tetragonal CdSiP2 in I-42d; DD-r²SCANH with spin-orbit coupling; DD-r²SCANH direct–fundamental gap difference E_g,dir − E_g: 0.00 eV
orthorhombic CaCd2Se2S in Cmc2_1; DD-r²SCANH with spin-orbit coupling; DD-r²SCANH direct–fundamental gap difference E_g,dir − E_g: 0.00 eV
rutile MgF2 in P4_2/mnm; DD-r²SCANH; DD-r²SCANH direct–fundamental gap difference E_g,dir − E_g: 0.00 eV
CaSc2Se4 in Fd-3m; DD-r²SCANH with spin-orbit coupling; DD-r²SCANH direct–fundamental gap difference E_g,dir − E_g: 0.00 eV
orthorhombic BaLaCuTe3 in Pnma; DD-r²SCANH with spin-orbit coupling; DD-r²SCANH direct–fundamental gap difference E_g,dir − E_g: 0.00 eV
wolframite-type ScNbO4 in P2/c; DD-r²SCANH with spin-orbit coupling; DD-r²SCANH direct–fundamental gap difference E_g,dir − E_g: 0.07 eV
HfNF in P21/c; DD-r²SCANH with spin-orbit coupling; DD-r²SCANH direct–fundamental gap difference E_g,dir − E_g: 0.45 eV
tetragonal BaY2ZnO5 in I4/mcm; DD-r²SCANH with spin-orbit coupling; DD-r²SCANH direct–fundamental gap difference E_g,dir − E_g: 0.04 eV
Cu2ZrSe3 in C2/m; DD-r²SCANH with spin-orbit coupling; DD-r²SCANH direct–fundamental gap difference E_g,dir − E_g: 0.26 eV
ZnAlAsS in R3m; DD-r²SCANH with spin-orbit coupling; DD-r²SCANH direct–fundamental gap difference E_g,dir − E_g: 0.00 eV
chalcopyrite CuAlS2 in I-42d; DD-r²SCANH with spin-orbit coupling; DD-r²SCANH direct–fundamental gap difference E_g,dir − E_g: 0.00 eV
tetragonal Al2SiTe in I-42d; DD-r²SCANH with spin-orbit coupling; DD-r²SCANH direct–fundamental gap difference E_g,dir − E_g: 0.00 eV